LDA run on Pca2₁ ZrO2, (101) film at -2% biaxial strain, uniform polarization reversal through the tetragonal structure (remark: not checked against measurements) finished: ΔEsw (switching barrier) = 41.4 meV per formula unit, half the switched polarization along c = 61.1 μC/cm2
PBEsol run on Cl at the coincidence interface of Ru(0001) with O-terminated α-quartz SiO2(0001), one solute atom per 0.82 nm², matched at 13:4 surface cells, rotated by 13.9°, SiO2 strained by -0.9% and -0.9% (remark: the same calculation in r2SCAN missed its lab check; an idealized interface, with no sites tried inside the SiO2; a lower, rearranged form isn't counted; may depend strongly on the coverage; the fracture surfaces are metastable; the bare oxygen-rich face may have a lower form) finished: change in ideal work of separation per segregant atom, Rice-Wang thermodynamic model, segregant on the Ru fracture surface (negative if embrittling) = -2.54 eV
r²SCAN on r²SCAN+rVV10 geometries run on hydroxylated hexagonal La2O3(0001) (10.0 OH/nm²), N atom (in C6H17N2OZr; bonded to 2 C and Zr; one of 2 alike) of the adsorbed product of the step O-Zr(NEtMe)3* + H2O → O-Zr(NEtMe)2(OH)* + HNEtMe (earlier: Zr(NEtMe)4 binds at O-H and loses NEtMe as HNEtMe), coverage 0.83 per nm² (remark: one of several forms of this termination; the surface is metastable, as it has a lower form; the product may have lower forms) finished: ground-state q_Bader(N) = -1.31 e, peak-to-peak variation of the initial-state nitrogen 1s shift among like atoms = 0.08 eV
HSE06 run on aluminium nitride, Cr at the Al position, net spin 1 μB at charge +2 and 2 μB at charge +1 (remark: such energies were too low in their lab check) finished: vertical emission energy for radiative electron capture at charge state +2 = 4.70 eV, vertical photoionization energy for hole emission from charge state +2 = 0.89 eV
HISS run on gallium mononitride, O at the N position paired with interstitial H, net spin 0 μB at charge +2 and 1 μB at charge +1, in a metastable form at charge +2 (remark: one charge is never the lowest (negative U); the pair isn't bound at some charges; such values missed their lab check) finished: energy released on relaxing charge state +2 from the equilibrium geometry of charge state +1 to its own = 1.29 eV, mean number of phonons emitted (Huang–Rhys factor) on relaxing in charge state +2 from the charge +1 geometry = 46, effective harmonic phonon energy of the q = +2 potential energy curve in the +2/+1 configuration coordinate diagram = 26 meV, effective harmonic phonon energy of the q = +1 potential energy curve in the +2/+1 configuration coordinate diagram = 28 meV, emission linewidth at 0 K for hole capture by the +1 charge state = 0.45 eV
ωB97X-D3(BJ) run on gas-phase reaction GeClF3 + HF → GeF4 + HCl finished: bond length r(Ge–Cl) (reactant 1, reacting bond) = 2.08 Å, Ge–Cl Mayer bond order in the first reactant (reacting bond) = 1.17, Hirshfeld atomic charge on germanium in reactant 1 = 0.67 e, R_H–F (reacting bond in reactant 2) = 0.93 Å, MBO(H–F) for the reacting bond in the second reactant = 0.97
rev-vdW-DF2//r²SCAN+rVV10 run on clean Mo(211) surface after uptake of 6.2 N atoms/nm², reaction N(g) → N(surface), 0.97 nm² cell (remark: r2SCAN+rVV10 missed its lab check; r2SCAN+rVV10's magnetism here may be an artefact) finished: average reaction energy from zero to this coverage = -6.75 eV
PBEsol run on (Gd, H) co-doped anatase TiO2 (1 Gd_Ti + 1 H_i in 16 f.u.), lowest arrangement found, stress-free, space group Pm, the ideal anatase cell's axes a ≤ b (remark: the same calculation in PBEsol on the r2SCAN+rVV10 structure missed its lab check) finished: high-frequency dielectric constant along a = 6.37, bb component of the electronic dielectric tensor = 6.46, ε^∞_cc = 5.94
PBE0-D3(BJ)/SMD//B3LYP-D4 run on the aqueous oxidation of the Si-Si bond of SiH2(NH2)-SiH3 (a cluster model of silicon-rich nitride) by H2O2, 3 further explicit waters, etchant at 1 mol/L, multistep oxidation (remark: this method missed its lab check) finished: Gibbs free energy of the reactant complex relative to the separated reactants at 25 °C = 13.0 kJ mol⁻¹, Gibbs free energy of the first intermediate (bond intact) relative to the separated reactants at 25 °C = 46.4 kJ mol⁻¹, ΔG‡_TS2 vs. infinitely separated reactants, Si-O formation with Si-O scission, 25 °C = 58.3 kJ mol⁻¹, ΔG(separated reactants → adduct Int2) at 25 °C = -16.2 kJ mol⁻¹, Gibbs energy of the third transition state relative to the separated reactants (2 Si-O bonds form, Si-Si breaks and O-O breaks, 25 °C) = 35.3 kJ/mol, G(product complex) − G(separated reactants) at 25 °C = -518.9 kJ mol⁻¹
PBE0-D3(BJ)//ωB97X-D3(BJ) run on gas-phase reaction WO2Cl2 + HBr → WO2BrCl + HCl (remark: the same calculation in ωB97M-V missed its lab check on transition metals' reaction enthalpies) finished: heat of reaction ΔH at 298 K = -3.2 kJ mol⁻¹
r²SCAN+rVV10 run on otherwise H-saturated Si(110) surface, band of the bend of SiH bonded to Ge and two Si (mixed with the bend of SiH bonded to three Si; 2 modes per cell) beside the reacting site before the step SiH2Cl2(g) → SiH2Cl* + Cl* (at two bonded surface atoms (bare Si and bare Ge)), 1.3 nm² cell finished: relative contribution of the named vibration to the band = 69 %
PBEsol run on Al,Mo-codoped polar orthorhombic HfO2 (Pca2₁) with 12.5% Al and 6.25% Mo on the cation sites, stress-free, one quasi-random Hf26Al4Mo2O64 cell, uniform polarization reversal through the tetragonal structure (remark: not checked against measurements; the tetragonal structure is distorted) finished: ΔEsw (switching barrier) = 18.3 meV per formula unit, energy of the switched state relative to the initial state, with the dopant sites unchanged = -11.8 meV per formula unit, half the switched polarization along c = 40.2 μC/cm2
r²SCAN molecular dynamics run on (100)-oriented Si0.5Ge0.5 (2×1 surface reconstruction, termination of 1 Cl/dimer atom), one impact of a neutral 35 eV Ar atom, incident along the normal, aimed at a point 0.1 Å from the highest Si atom, on a line that passes 0.64 Å from Cl 1.9 Å above the top and 0.10 Å from Si at the top, slab at 0 K, depths below the host's highest atom, negative above it (remark: the slab is thin for this impact; one trajectory, not a mean) finished: instantaneous penetration depth of the projectile at 35 fs = -2.48 Å, instantaneous penetration depth of the projectile at 45.8 fs = -2.19 Å, instantaneous penetration depth of the projectile at 113.7 fs = -1.67 Å, instantaneous penetration depth of the projectile at 233.3 fs = -3.00 Å, instantaneous penetration depth of the projectile at 329.3 fs = -4.85 Å, instantaneous penetration depth of the projectile at 395.3 fs = -6.69 Å
RPBE//rev-vdW-DF2 run on reaction Co(tmeda)Cl2(g) + 4/21 O3(g) → Co(s) + 6/7 tmeda(g) + 2/7 HCN(g) + 4/7 CO(g) + 2 HCl(g), tmeda: tetramethylethylenediamine (remark: this method missed its lab check, putting depositions too far uphill) finished: reaction energy from total electronic energies = 0.31 eV, reaction free energy ΔG(T = 200 °C, pi = 1 bar for each gas) = -1.76 eV, reaction free energy ΔG(T = 300 °C, pi = 1 bar for each gas) = -2.12 eV, reaction free energy ΔG(T = 400 °C, pi = 1 bar for each gas) = -2.48 eV
LAK on r²SCAN geometries run on amorphous Ga-Zn mixed oxide with a molar Ga-to-Zn ratio of 1:1, O atom (bonded to 2 Ga and 1 Zn; 3.93 Å from the defect) at interstitial H (charge +1; as a hydroxyl; nearest metals Zn at 2.4 Å, Zn at 2.5 Å, Zn at 2.5 Å, Ga at 3.0 Å and Zn at 3.0 Å) (remark: such values missed their lab check; a learned potential made the glass) finished: ¹⁷O NMR quadrupolar coupling parameter C_Q = 4.89 MHz
RPBE-D3//r²SCAN+rVV10 run on SiMe3(NMe2) adsorbed on bare 4H-SiC(11-20), coverage 0.93 per nm², reacted: split into SiC4H12N (on C and Si) and CH3 (on Si), 1 Si-C bond opened (remark: the same calculation in r2SCAN+rVV10 missed its lab check; other products may be lower) finished: energy of reactive adsorption from the gas phase, negative for exothermic adsorption = -3.79 eV
HSE06 run on an O vacancy with 2 N in place of 2 O beside it near the interface of amorphous Al2O3 on amorphous SiO2, 1.2 Å into the amorphous Al2O3 from interface 1 (remark: one site in one model; shallow levels aren't counted; includes a wider rearrangement of the stack; a more oxidized form may be more stable) finished: equilibrium trap charge state with EF at Ev of a-Al2O3 = 3 e, stable charge state at the CBM of amorphous Al2O3 = -4 e
r²SCAN+rVV10 run on surface obtained from bare a-InGaZnO4 by exchanging 7.7 O per nm² for 2 Cl apiece, removal of one surface atom as ZnCl2(g), 1.16 nm² cell (remark: not checked against measurements; a rebuilt layer, which a real surface needn't reach; an upper bound; one patch of a glass that a learned potential made) finished: removal energy at the easiest site found, with any ligands taken from the surface = 1.66 eV
r²SCAN ΔSCF on HSE06 geometries run on Al2O3 on Al0.25Ga0.75N(0001), Al atom (bonded to 3 N at 1.87 to 1.93 Å; 1.9 Å from the defect's centre; 3.5 Å into the Al0.25Ga0.75N from the interface at the Ga face (0001) of Al0.25Ga0.75N) at an N vacancy (charge 0; spin moment 1 μB; 4.0 Å into the Al0.25Ga0.75N from the interface at the Ga face (0001) of Al0.25Ga0.75N) in a stack (remark: atoms' shifts narrowly missed their lab check; one small model of the interface; the glass has partly ordered; the mean of any spin-split line; includes a move of the unpaired electrons, which photoemission may not show; the frozen core made Al's shifts 12% off in test molecules) finished: Al 2p XPS peak shift towards higher binding energy from the mean peak position inside defect-free Al0.25Ga0.75N = 0.09 eV
r²SCAN+rVV10 run on antipolar orthorhombic (Pbca) HfO2 with Sc on 6.25% of the cation sites and compensating vacancies on 1.56% of the O sites, clamped to the polar phase's (111) plane at -1% biaxial strain, in its own lowest orientation, one quasi-random Hf30Sc2O63 cell finished: effective coordination number of Sc = 6.3, mean bond distance of Sc to its bonded neighbours = 2.133 Å, effective coordination number of Hf = 6.8, mean bond distance of Hf to its bonded neighbours = 2.125 Å, effective coordination number of O = 3.5, mean bond distance of O to its bonded neighbours = 2.124 Å
r²SCAN+rVV10 run on initially bare α-Al2O3(1-102), after replacing 0.8 O per nm² by 2 Br each, 1.22 nm² cell finished: valence band maximum of the slab's upper half relative to vacuum = -6.58 eV, conduction band edge of the slab's upper half on the absolute (vacuum) scale = -2.39 eV
r2SCAN run on substitutional N on the O site in amorphous Ga-Zn-O (Ga:Zn = 2:1), at an O site originally bonded to Ga at 1.80 Å, Ga at 1.84 Å, Zn at 2.13 Å (remark: a learned potential made the glass; not checked against measurements, and a related check on crystals missed; one site in one model) finished: trap level Et − Ev (1+/1-) = 0.58 eV
ωB97X-D3(BJ) run on the gas-phase ligand exchange Ru(CH2CHCH2)2(cod) + Si2H6 → RuH(CH2CHCH2)(cod) + CH2CHCH2SiH2SiH3, cod: 1,5-cyclooctadiene finished: activation entropy at 298 K and 1 bar relative to the separated reactants on the singlet surface = -158.4 J/(mol K), ΔE_ZPE (singlet TS minus separated reactants) = 4.7 kJ mol⁻¹
PBEsol run on low-cristobalite SiO2(101) (single-silanol coverage: 4.9 nm⁻²), band of the O-C stretch of CH3 bonded to O (mixed with the bend of CH bonded to two C and Hf; 2 modes per cell) at the reacting site after the step O-H* + Hf(MeCp)2Me(OMe) → O-Hf(MeCp)2(OMe)* + CH4, 1.6 nm² cell (remark: another conformer than in r2SCAN+rVV10; the product may have lower forms) finished: bond length averaged over the stretching bonds = 1.421 Å